First-principles data

## molybdenum (Mo) (Im3̄m), freestanding 0.67 nm thick membrane with (110) surface orientation, made, thickness: 3 atomic layers, top-side adsorbate: ordered N at 7.1 atoms/nm², temperature: 300 K, transport direction: [11̄1̄]
PBEsol on rescaled r²SCAN geometries results
remark: not checked against measurements
width-normalized ballistic conductance: 8.79 G₀/nm
specific ballistic conductance Gb/A: 1.03 ×10¹⁵ S/m²
ballistic conductance per area normalized to the bulk value: 0.795
conductivity relative to bulk at the same constant relaxation time: 0.492
ballistic conductance relative to the clean film along the same crystal direction: 0.624

## titanium aluminide (TiAl) (P4/mmm), freestanding 0.69 nm thick membrane with (111) surface orientation, made, 3 atomic layers thick, transport along [112̄] at 300 K, indices refer to the four-atom unit cell
PBEsol on rescaled r²SCAN geometries results
remark: not checked against measurements; functionals differ widely on its moments; another spin state competes
width-normalized ballistic conductance: 5.76 G₀/nm
specific ballistic conductance Gb/A: 0.648 ×10¹⁵ S/m²
ballistic conductance per area normalized to the bulk value: 0.771
conductivity relative to bulk at the same constant relaxation time: 0.467
majority-spin fraction of the ballistic conductance: 50 %

## molybdenum disilicide (MoSi₂) (I4/mmm), freestanding 3.13 nm thick membrane with (001) surface orientation, made, 24 atomic layers thick, terminated on each side by Si 1.29 Å above the next Mo plane before relaxation, current in the [110] direction at 300 K
RPBE on rescaled r²SCAN geometries results
remark: not checked against measurements
width-normalized ballistic conductance: 7.19 G₀/nm
specific ballistic conductance Gb/A: 0.177 ×10¹⁵ S/m²
ballistic conductance per area normalized to the bulk value: 1.52
conductivity relative to bulk at the same constant relaxation time: 1.33

## scandium trialuminide (Al₃Sc) (Pm3̄m), freestanding 0.71 nm thick membrane with (111) surface orientation, made, thickness: 3 atomic layers, top-side adsorbate: ordered F at 3.5 atoms/nm², temperature: 300 K, transport direction: [101̄]
r2SCAN meta-GGA results
remark: not checked against measurements
Sharvin conductance per unit width with EF shifted by -0.2 eV: 3.19 G₀/nm
Sharvin conductance per unit width with EF shifted by -0.1 eV: 2.34 G₀/nm
Sharvin conductance per unit width with EF shifted by +0.1 eV: 3.50 G₀/nm
Sharvin conductance per unit width with EF shifted by +0.2 eV: 3.53 G₀/nm

## molybdenum phosphide (MoP) (P6̄m2), freestanding 3.02 nm thick membrane with (0001) surface orientation, made, 19-atomic-layer slab, Mo termination on both surfaces, 300 K, current ∥ [11̄00]
PBEsol + non-self-consistent spin-orbit coupling on rescaled r²SCAN geometries results
remark: not checked against measurements
width-normalized ballistic conductance: 24.1 G₀/nm
specific ballistic conductance Gb/A: 0.621 ×10¹⁵ S/m²
ballistic conductance per area normalized to the bulk value: 1.00
conductivity relative to bulk at the same constant relaxation time: 0.691

## Ir (Fm-3m), free-standing 1.78 nm thick (111) film, 8 atomic layers, with 7.8 F atoms/nm² adsorbed in an ordered layer on the top face, 300 K, current along [10-1]
r2SCAN meta-GGA results
remark: not checked against measurements
Sharvin conductance per unit width with EF shifted by -0.2 eV: 34.0 G₀/nm
Sharvin conductance per unit width with EF shifted by -0.1 eV: 33.5 G₀/nm
Sharvin conductance per unit width with EF shifted by +0.1 eV: 32.3 G₀/nm
Sharvin conductance per unit width with EF shifted by +0.2 eV: 33.1 G₀/nm

## CoSi2 (Fm-3m), free-standing 1.24 nm thick (100) film, 9 atomic layers, both faces Si-terminated, with 7.1 H atoms/nm² adsorbed in an ordered layer on the top face, 300 K, current along [001]
PBEsol on rescaled r²SCAN geometries results
remark: not checked against measurements
Sharvin conductance per unit width with EF shifted by -0.2 eV: 12.3 G₀/nm
Sharvin conductance per unit width with EF shifted by -0.1 eV: 12.5 G₀/nm
Sharvin conductance per unit width with EF shifted by +0.1 eV: 11.6 G₀/nm
Sharvin conductance per unit width with EF shifted by +0.2 eV: 10.9 G₀/nm

## Ta (Im-3m), free-standing 0.94 nm thick (110) film, 4 atomic layers, 300 K, current along [1-1-1]
RPBE on rescaled r²SCAN geometries results
remark: not checked against measurements
width-normalized ballistic conductance: 15.3 G₀/nm
specific ballistic conductance Gb/A: 1.25 ×10¹⁵ S/m²
ballistic conductance per area normalized to the bulk value: 0.743
conductivity relative to bulk at the same constant relaxation time: 0.610

## trimolybdenum silicide (Mo₃Si) (Pm3̄n), freestanding 0.67 nm thick membrane with (100) surface orientation, made, 5 atomic planes ending in Mo/Si at each surface, along whichever <100> direction in the film plane conducts better, 300 K
PBEsol + non-self-consistent spin-orbit coupling on rescaled r²SCAN geometries results
remark: not checked against measurements
width-normalized ballistic conductance: 8.10 G₀/nm
specific ballistic conductance Gb/A: 0.939 ×10¹⁵ S/m²
ballistic conductance per area normalized to the bulk value: 1.17
conductivity relative to bulk at the same constant relaxation time: 0.863

## AlIr (Pm3̄m), freestanding 0.75 nm thick membrane with (100) surface orientation, made, 5-atomic-layer slab, Al termination on both surfaces, 300 K, current ∥ [010]
PBEsol on rescaled r²SCAN geometries results
remark: not checked against measurements
width-normalized ballistic conductance: 5.56 G₀/nm
specific ballistic conductance Gb/A: 0.576 ×10¹⁵ S/m²
ballistic conductance per area normalized to the bulk value: 1.68
conductivity relative to bulk at the same constant relaxation time: 0.932
fraction of the ballistic conductance carried by the more conductive spin channel: 50 %

## nickel monosilicide (NiSi) (Pnma), freestanding 0.67 nm thick membrane with (010) surface orientation, made, thickness: 4 atomic layers, top-side adsorbate: ordered O at 3.5 atoms/nm², temperature: 300 K, transport direction: [100]
PBEsol on rescaled r²SCAN geometries results
remark: not checked against measurements
width-normalized ballistic conductance: 3.47 G₀/nm
specific ballistic conductance Gb/A: 0.404 ×10¹⁵ S/m²
ballistic conductance per area normalized to the bulk value: 0.617
conductivity relative to bulk at the same constant relaxation time: 0.304
ballistic conductance relative to the clean film along the same crystal direction: 0.586

## tungsten (W) (Im3̄m), freestanding 0.46 nm thick membrane with (111) surface orientation, made, number of atomic layers: 5, T: 300 K, transport axis: [101̄]
r2SCAN meta-GGA results
remark: not checked against measurements; very sensitive to the Fermi level
width-normalized ballistic conductance: 2.08 G₀/nm
specific ballistic conductance Gb/A: 0.352 ×10¹⁵ S/m²
ballistic conductance per area normalized to the bulk value: 0.444
conductivity relative to bulk at the same constant relaxation time: 0.182

## cobalt (Co) (Fm3̄m), freestanding 0.4 nm thick membrane with (111) surface orientation, made, number of atomic layers: 2, T: 300 K, transport axis: [12̄1]
RPBE on rescaled PBEsol geometries results
remark: not checked against measurements
width-normalized ballistic conductance: 6.25 G₀/nm
specific ballistic conductance Gb/A: 1.18 ×10¹⁵ S/m²
ballistic conductance per area normalized to the bulk value: 0.740
conductivity relative to bulk at the same constant relaxation time: 0.850
majority-spin fraction of the ballistic conductance: 45 %

## nickel monoaluminide (NiAl) (Pm3̄m), freestanding 1.29 nm thick membrane with (100) surface orientation, made, 9-atomic-layer slab, Al termination on both surfaces, 300 K, current ∥ [010]
RPBE on rescaled r²SCAN geometries results
remark: not checked against measurements
Sharvin conductance per unit width with EF shifted by -0.2 eV: 17.2 G₀/nm
Sharvin conductance per unit width with EF shifted by -0.1 eV: 16.0 G₀/nm
Sharvin conductance per unit width with EF shifted by +0.1 eV: 16.7 G₀/nm
Sharvin conductance per unit width with EF shifted by +0.2 eV: 17.2 G₀/nm

## tantalum nitride (TaN) (P6̄m2), freestanding 0.43 nm thick membrane with (0001) surface orientation, made, 3-atomic-layer slab, Ta termination on both surfaces, 300 K, current ∥ [11̄00]
PBEsol on rescaled r²SCAN geometries results
remark: not checked against measurements; functionals differ widely on its moments
Sharvin conductance per unit width with EF shifted by -0.2 eV: 10.3 G₀/nm
Sharvin conductance per unit width with EF shifted by -0.1 eV: 9.70 G₀/nm
Sharvin conductance per unit width with EF shifted by +0.1 eV: 6.64 G₀/nm
Sharvin conductance per unit width with EF shifted by +0.2 eV: 3.92 G₀/nm

## osmium (Os) (P6₃/mmc), freestanding 0.22 nm thick membrane with (0001) surface orientation, made, 1 monolayer, 300 K, transport along [11̄00]
PBEsol on rescaled r²SCAN geometries results
remark: not checked against measurements; the relaxation wasn't fully converged; functionals differ widely on its moments
Sharvin conductance per unit width with EF shifted by -0.2 eV: 10.6 G₀/nm
Sharvin conductance per unit width with EF shifted by -0.1 eV: 10.8 G₀/nm
Sharvin conductance per unit width with EF shifted by +0.1 eV: 11.2 G₀/nm
Sharvin conductance per unit width with EF shifted by +0.2 eV: 11.3 G₀/nm

## ruthenium aluminide (RuAl) (Pm3̄m), freestanding 0.78 nm thick membrane with (111) surface orientation, made, 9-atomic-layer slab, Al termination on both surfaces, ordered N overlayer adsorbed on the upper one at a coverage of 6.5 atoms/nm², 300 K, current ∥ [101̄]
RPBE on rescaled r²SCAN geometries results
remark: not checked against measurements
width-normalized ballistic conductance: 4.56 G₀/nm
specific ballistic conductance Gb/A: 0.451 ×10¹⁵ S/m²
ballistic conductance per area normalized to the bulk value: 0.340
conductivity relative to bulk at the same constant relaxation time: 0.160
ballistic conductance relative to the clean film along the same crystal direction: 0.892

## copper dialuminide (CuAl₂) (I4/mcm), freestanding 0.75 nm thick membrane with (101) surface orientation, made, 12 atomic layers thick, terminated on each side by Al 0.34 Å above the next Cu plane before relaxation, current in the [11̄1̄] direction at 300 K
PBEsol on rescaled r²SCAN geometries results
remark: not checked against measurements
width-normalized ballistic conductance: 6.46 G₀/nm
specific ballistic conductance Gb/A: 0.667 ×10¹⁵ S/m²
ballistic conductance per area normalized to the bulk value: 0.679
conductivity relative to bulk at the same constant relaxation time: 0.494

## palladium silicide (Pd₂Si) (P6̄2m), freestanding 1.12 nm thick membrane with (101̄0) surface orientation, made, 14 atomic layers thick, terminated on each side by Pd 0.34 Å above the next Si plane before relaxation, current in the [12̄10] direction at 300 K
PBEsol on rescaled r²SCAN geometries results
remark: not checked against measurements
Sharvin conductance per unit width with EF shifted by -0.2 eV: 5.31 G₀/nm
Sharvin conductance per unit width with EF shifted by -0.1 eV: 4.02 G₀/nm
Sharvin conductance per unit width with EF shifted by +0.1 eV: 5.37 G₀/nm
Sharvin conductance per unit width with EF shifted by +0.2 eV: 5.32 G₀/nm

## TiN (Fm-3m), free-standing 0.45 nm thick (110) film, 3 atomic layers, 300 K, current along [1-10]
PBEsol on rescaled r²SCAN geometries results
remark: not checked against measurements
width-normalized ballistic conductance: 5.49 G₀/nm
specific ballistic conductance Gb/A: 0.954 ×10¹⁵ S/m²
ballistic conductance per area normalized to the bulk value: 0.752
conductivity relative to bulk at the same constant relaxation time: 0.462

## AlPt (P2₁3), freestanding 0.34 nm thick membrane with (110) surface orientation, made, atomic layers: 6, termination: Al on Al/Pt (both surfaces), as-cut outer layer spacing: 0.65 Å, temperature: 300 K, current direction: [11̄0]
PBEsol on rescaled r²SCAN geometries results
remark: not checked against measurements
width-normalized ballistic conductance: 2.36 G₀/nm
specific ballistic conductance Gb/A: 0.530 ×10¹⁵ S/m²
ballistic conductance per area normalized to the bulk value: 2.62
conductivity relative to bulk at the same constant relaxation time: 2.04

## copper (Cu) (Fm3̄m), freestanding 0.89 nm thick membrane with (100) surface orientation, made, number of atomic layers: 5, T: 300 K, transport axis: [001]
r2SCAN meta-GGA results
remark: not checked against measurements
width-normalized ballistic conductance: 12.0 G₀/nm
specific ballistic conductance Gb/A: 1.04 ×10¹⁵ S/m²
ballistic conductance per area normalized to the bulk value: 0.936
conductivity relative to bulk at the same constant relaxation time: 0.886

## titanium disilicide (TiSi₂) (Fddd), freestanding 1.7 nm thick membrane with (001) surface orientation, made, lattice parameters ordered a < b < c, thickness 8 atomic layers, top face covered with an ordered layer of adsorbed nitrogen at 5.1 atoms/nm², [100] transport at 300 K
PBEsol on rescaled r²SCAN geometries results
remark: not checked against measurements; functionals differ widely on its moments
Sharvin conductance per unit width with EF shifted by -0.2 eV: 10.9 G₀/nm
Sharvin conductance per unit width with EF shifted by -0.1 eV: 10.9 G₀/nm
Sharvin conductance per unit width with EF shifted by +0.1 eV: 10.6 G₀/nm
Sharvin conductance per unit width with EF shifted by +0.2 eV: 11.5 G₀/nm

## platinum (Pt) (Fm3̄m), freestanding 1.36 nm thick membrane with (111) surface orientation, made, number of atomic layers: 6, T: 300 K, transport axis: [101̄]
PBEsol + non-self-consistent spin-orbit coupling results
remark: not checked against measurements
width-normalized ballistic conductance: 26.8 G₀/nm
specific ballistic conductance Gb/A: 1.53 ×10¹⁵ S/m²
ballistic conductance per area normalized to the bulk value: 0.869
conductivity relative to bulk at the same constant relaxation time: 0.750

## cobalt aluminide (CoAl) (Pm3̄m), freestanding 2.99 nm thick membrane with (110) surface orientation, made, number of atomic layers: 15, T: 300 K, transport axis: [11̄0]
RPBE on rescaled PBEsol geometries results
remark: not checked against measurements
width-normalized ballistic conductance: 13.9 G₀/nm
specific ballistic conductance Gb/A: 0.355 ×10¹⁵ S/m²
ballistic conductance per area normalized to the bulk value: 0.847
conductivity relative to bulk at the same constant relaxation time: 0.707

## TaP (I41md), free-standing 1.16 nm thick (100) film, 7 atomic layers, 300 K, current along [001]
r2SCAN meta-GGA results
remark: not checked against measurements; magnetic here, unlike the bulk, perhaps spuriously
Sharvin conductance per unit width with EF shifted by -0.2 eV: 2.72 G₀/nm
Sharvin conductance per unit width with EF shifted by -0.1 eV: 2.49 G₀/nm
Sharvin conductance per unit width with EF shifted by +0.1 eV: 1.55 G₀/nm
Sharvin conductance per unit width with EF shifted by +0.2 eV: 1.90 G₀/nm

## PtSi (Pnma), free-standing 0.72 nm thick (010) film, 4 atomic layers, 300 K, current along [100]
PBEsol on rescaled r²SCAN geometries results
remark: not checked against measurements
width-normalized ballistic conductance: 4.85 G₀/nm
specific ballistic conductance Gb/A: 0.522 ×10¹⁵ S/m²
ballistic conductance per area normalized to the bulk value: 1.16
conductivity relative to bulk at the same constant relaxation time: 0.664

## niobium arsenide (NbAs) (I4₁md), freestanding 1.77 nm thick membrane with (001) surface orientation, made, asymmetric slab of 12 atomic layers, Nb-terminated top surface, 300 K, transport along the higher-conductivity in-plane <100> direction
r2SCAN meta-GGA results
remark: not checked against measurements; magnetic here, unlike the bulk, perhaps spuriously
Sharvin conductance per unit width with EF shifted by -0.2 eV: 7.04 G₀/nm
Sharvin conductance per unit width with EF shifted by -0.1 eV: 6.20 G₀/nm
Sharvin conductance per unit width with EF shifted by +0.1 eV: 4.94 G₀/nm
Sharvin conductance per unit width with EF shifted by +0.2 eV: 4.76 G₀/nm

## niobium phosphide (NbP) (I4₁md), freestanding 0.44 nm thick membrane with (112) surface orientation, made, thickness: 4 atomic layers, surfaces: nonequivalent, top termination: Nb, temperature: 300 K, current direction: [111̄]
PBEsol on rescaled r²SCAN geometries results
remark: not checked against measurements; very sensitive to the Fermi level
Sharvin conductance per unit width with EF shifted by -0.2 eV: 3.71 G₀/nm
Sharvin conductance per unit width with EF shifted by -0.1 eV: 1.56 G₀/nm
Sharvin conductance per unit width with EF shifted by +0.1 eV: 1.52 G₀/nm
Sharvin conductance per unit width with EF shifted by +0.2 eV: 2.77 G₀/nm

## rhodium (Rh) (Fm3̄m), freestanding 2.28 nm thick membrane with (100) surface orientation, made, number of atomic layers: 12, T: 300 K, transport axis: [001]
PBEsol on rescaled r²SCAN geometries results
remark: not checked against measurements
width-normalized ballistic conductance: 56.4 G₀/nm
specific ballistic conductance Gb/A: 1.93 ×10¹⁵ S/m²
ballistic conductance per area normalized to the bulk value: 0.804
conductivity relative to bulk at the same constant relaxation time: 0.620

## Ag (Fm-3m), free-standing 1.16 nm thick (110) film, 8 atomic layers, 300 K, current along [001]
PBEsol + non-self-consistent spin-orbit coupling on rescaled r²SCAN geometries results
remark: not checked against measurements
Sharvin conductance per unit width with EF shifted by -0.2 eV: 11.4 G₀/nm
Sharvin conductance per unit width with EF shifted by -0.1 eV: 11.4 G₀/nm
Sharvin conductance per unit width with EF shifted by +0.1 eV: 11.2 G₀/nm
Sharvin conductance per unit width with EF shifted by +0.2 eV: 11.4 G₀/nm